trigonal As1 Li1 O6 Te1 (P312) by r²SCAN -> shear modulus 41 GPa, Young's modulus 105 GPa
NiAs-type NiTe (P6$_{3}$/mmc), without spin polarization by r²SCAN -> shear modulus 32.3 GPa, Young's modulus 88.1 GPa
Nb$_{2}$BS MAX phase by r²SCAN -> shear modulus 124 GPa, Young's modulus 307 GPa
wurtzite LiBr (P63mc) by r2SCAN+rVV10 -> shear modulus 7 GPa, Young's modulus 19 GPa; vs observed: LiBr (NaCl structure, Fm-3m): Young's modulus = 37.67 GPa (polycrystal, 298 K, Voigt-Reuss-Hill average of single-crystal constants, from single-crystal elastic constants); LiBr (rock salt, Fm-3m): shear modulus = 14.7 GPa (300 K, Hill average of single-crystal elastic constants, ultrasonic pulse)